crystal, space group, system, theory, remark, result
SnNi2Zr, #194, -, PBEsol+DMFT, -, maximum dynamically screened moment of a d shell in the paramagnetic state 0.077 Bohr magnetons; maximum instantaneous local moment of a d shell 1.000 Bohr magnetons; quasiparticle mass enhancement 1/Z 1.228
Pt8Ti, #139, "Au substituting for Pt (Au(Pt)) (next to 11 Pt and 1 Ti), 12.5% Au doping", PBEsol+DMFT, -, maximum dynamically screened moment of a d shell in the paramagnetic state 0.050 Bohr magnetons; maximum instantaneous local moment of a d shell 1.542 Bohr magnetons
PbCoRuO6, #149, -, PBEsol+DMFT, -, maximum dynamically screened moment of a d shell in the paramagnetic state 1.156 Bohr magnetons; maximum instantaneous local moment of a d shell 1.979 Bohr magnetons
Sr2RhZn, R3m, "(11-20) surface, 6.5 Å film", PBEsol+DMFT, -, maximum dynamically screened moment of a d shell in the paramagnetic state 0.035 Bohr magnetons; maximum instantaneous local moment of a d shell 0.906 Bohr magnetons; quasiparticle mass enhancement 1/Z 1.023
Pt2CoFe, #139, "(100) surface, slab thickness = 7.5 Å", PBEsol+DMFT, -, maximum dynamically screened moment of a d shell in the paramagnetic state 2.890 Bohr magnetons; maximum instantaneous local moment of a d shell 3.021 Bohr magnetons
elpasolite CrNaK2F6, -, -, PBEsol+DMFT, -, maximum dynamically screened moment of a d shell in the paramagnetic state 2.924 Bohr magnetons; maximum instantaneous local moment of a d shell 3.007 Bohr magnetons
Pd3MnMg2, #164, -, PBEsol+DMFT, not the ground state, maximum dynamically screened moment of a d shell in the paramagnetic state 3.829 Bohr magnetons; maximum instantaneous local moment of a d shell 3.905 Bohr magnetons
pyrite-type ruthenia, -, -, PBEsol+DMFT, -, maximum dynamically screened moment of a d shell in the paramagnetic state 0.533 Bohr magnetons; maximum instantaneous local moment of a d shell 1.678 Bohr magnetons
Ta2Mn2O7, #12, -, PBEsol+DMFT, not the ground state, maximum dynamically screened moment of a d shell in the paramagnetic state 4.853 Bohr magnetons; maximum instantaneous local moment of a d shell 4.868 Bohr magnetons
La2FeAlO6, C2/m, -, PBEsol+DMFT, not the ground state, maximum dynamically screened moment of a d shell in the paramagnetic state 4.682 Bohr magnetons; maximum instantaneous local moment of a d shell 4.710 Bohr magnetons
NiSe, P42/mnm, "(110) surface, 9.1 Å film", PBEsol+DMFT, -, maximum dynamically screened moment of a d shell in the paramagnetic state 0.727 Bohr magnetons; maximum instantaneous local moment of a d shell 1.093 Bohr magnetons; quasiparticle mass enhancement 1/Z 2.648
Ni3Ag3TeO8, #12, "neutral vacancy on the O sublattice (V(O)) (next to 2 Ni and 1 Te), periodic cell with 30 atoms", PBEsol+DMFT, -, maximum dynamically screened moment of a d shell in the paramagnetic state 1.847 Bohr magnetons; maximum instantaneous local moment of a d shell 1.892 Bohr magnetons
Ni2CoY3, #123, -, PBEsol+DMFT, -, maximum dynamically screened moment of a d shell in the paramagnetic state 0.440 Bohr magnetons; maximum instantaneous local moment of a d shell 1.503 Bohr magnetons
Nb3HfC4, #65, -, PBEsol+DMFT, -, maximum dynamically screened moment of a d shell in the paramagnetic state 0.070 Bohr magnetons; maximum instantaneous local moment of a d shell 1.651 Bohr magnetons
Nb4Ta3N7, #38, -, PBEsol+DMFT, -, maximum dynamically screened moment of a d shell in the paramagnetic state 0.045 Bohr magnetons; maximum instantaneous local moment of a d shell 1.570 Bohr magnetons
PdPtCo2, #123, "(110) surface, slab thickness = 3.7 Å", PBEsol+DMFT, -, maximum dynamically screened moment of a d shell in the paramagnetic state 1.914 Bohr magnetons; maximum instantaneous local moment of a d shell 2.007 Bohr magnetons
monoclinic AlNbO4, C2/m, -, PBEsol+DMFT, -, maximum dynamically screened moment of a d shell in the paramagnetic state 0.024 Bohr magnetons; maximum instantaneous local moment of a d shell 1.371 Bohr magnetons
La2NiPtO6, P21/c, -, PBEsol+DMFT, -, maximum dynamically screened moment of a d shell in the paramagnetic state 1.816 Bohr magnetons; maximum instantaneous local moment of a d shell 1.874 Bohr magnetons
Tl2PdNaF6, #139, -, PBEsol+DMFT, "doubtful: the run may have ended in a false, metastable or unconverged electronic or spin state", maximum dynamically screened moment of a d shell in the paramagnetic state 1.673 Bohr magnetons; maximum instantaneous local moment of a d shell 1.749 Bohr magnetons
NiCuTl2F6, #123, "Pb substituting for Tl (Pb(Tl)), site fraction 1/6", PBEsol+DMFT, "not the ground state; doubtful: the run may have ended in a false, metastable or unconverged electronic or spin state", maximum dynamically screened moment of a d shell in the paramagnetic state 1.930 Bohr magnetons; maximum instantaneous local moment of a d shell 1.949 Bohr magnetons
hexagonal trinickel nitride, -, "neutral vacancy on the N sublattice (V(N)), periodic cell with 24 atoms", PBEsol+DMFT, -, maximum dynamically screened moment of a d shell in the paramagnetic state 0.271 Bohr magnetons; maximum instantaneous local moment of a d shell 1.080 Bohr magnetons
Y2CrAgC, P4/mmm, "neutral Cr vacancy, 30-atom cell", PBEsol+DMFT, -, maximum dynamically screened moment of a d shell in the paramagnetic state 2.717 Bohr magnetons; maximum instantaneous local moment of a d shell 3.119 Bohr magnetons
Mn2TaSi, #225, "(110) surface, slab thickness = 8.2 Å", PBEsol+DMFT, -, maximum dynamically screened moment of a d shell in the paramagnetic state 1.372 Bohr magnetons; maximum instantaneous local moment of a d shell 2.334 Bohr magnetons; quasiparticle mass enhancement 1/Z 2.309
Ba2VO4, I4/mmm, "(001) surface, 19.9 Å film", PBEsol+DMFT, -, maximum dynamically screened moment of a d shell in the paramagnetic state 0.982 Bohr magnetons; maximum instantaneous local moment of a d shell 1.557 Bohr magnetons
Fe4Co7Pt3, P4mm, -, PBEsol+DMFT, -, maximum dynamically screened moment of a d shell in the paramagnetic state 2.339 Bohr magnetons; maximum instantaneous local moment of a d shell 2.638 Bohr magnetons
Ni6ZrSb, #123, -, PBEsol+DMFT, -, maximum dynamically screened moment of a d shell in the paramagnetic state 0.066 Bohr magnetons; maximum instantaneous local moment of a d shell 1.022 Bohr magnetons; quasiparticle mass enhancement 1/Z 1.358
Ni4SrO8, #166, "Pt substituting for Ni (Pt(Ni)) (site 1 of 2), site fraction 1/8", PBEsol+DMFT, -, maximum dynamically screened moment of a d shell in the paramagnetic state 1.762 Bohr magnetons; maximum instantaneous local moment of a d shell 1.834 Bohr magnetons
quadruple perovskite Al4Mn3YO12, -, "Cd substituting for Mn (Cd(Mn)), site fraction 1/6", PBEsol+DMFT, not the ground state, maximum dynamically screened moment of a d shell in the paramagnetic state 3.978 Bohr magnetons; maximum instantaneous local moment of a d shell 4.061 Bohr magnetons
chromium antimony trisulfide (CrSbS3), #62, -, PBEsol+DMFT, -, maximum dynamically screened moment of a d shell in the paramagnetic state 3.109 Bohr magnetons; maximum instantaneous local moment of a d shell 3.319 Bohr magnetons
Ti3InAl2, P4/mmm, -, PBEsol+DMFT, -, maximum dynamically screened moment of a d shell in the paramagnetic state 0.329 Bohr magnetons; maximum instantaneous local moment of a d shell 1.667 Bohr magnetons
MnCrIn2O6, #1, "neutral vacancy on the O sublattice (V(O)) (site 2 of 6), periodic cell with 30 atoms", PBEsol+DMFT, -, maximum dynamically screened moment of a d shell in the paramagnetic state 4.729 Bohr magnetons; maximum instantaneous local moment of a d shell 4.760 Bohr magnetons
Al2Rh4FeAg, #123, -, PBEsol+DMFT, -, maximum dynamically screened moment of a d shell in the paramagnetic state 2.975 Bohr magnetons; maximum instantaneous local moment of a d shell 3.117 Bohr magnetons